Compound & Case & Theory & Distance from the Re atom to its nearest neighbour, O (charge 0) [Å] & Displacement of the Re atom from the lattice site (charge 0) [Å] & Distance from the Re atom to its nearest neighbour, O (charge -1) [Å] & Displacement of the Re atom from the lattice site (charge -1) [Å] & Distance from the Re atom to its nearest neighbour, O (charge -3) [Å] & Displacement of the Re atom from the lattice site (charge -3) [Å] \\
\hline
zircon (O$_{4}$SiZr) & substitutional Re impurity at the Si site (Re$_{Si}$) & DD-RSH-CAM & 1.86 & 0.00 & 1.90 & 0.00 & 1.83 & 0.63 \\